[r2SCAN] K2H2SSe (Pm): static relative permittivity = 5.9
[HSE06+D3(BJ)] W2C3 (P63/mmc, no. 194): lowest optical phonon frequency at Γ (imaginary shown as negative) = -267.5 cm^-1